First-principles data

At the rev-vdW-DF2 level, AgTe5 (No. 63) shows an energy of formation of 0.00 eV/atom.
According to r²SCANh, O8Ti3Zn2 (No. 12) has an energy of formation of -2.81 eV/atom.